Computed values

At the HSE06 with spin-orbit coupling level, HgBH3Te [P3_1, #144] shows a difference between the direct and fundamental band gaps (HSE06+SOC) of 0.26 eV and a HSE06 band gap reduction due to spin-orbit coupling of 0.09 eV.

According to HSE06 with spin-orbit coupling, LiBiS2 [P-3m1, #164] has a difference between the direct and fundamental band gaps (HSE06+SOC) of 0.07 eV and a HSE06 band gap reduction due to spin-orbit coupling of 0.88 eV.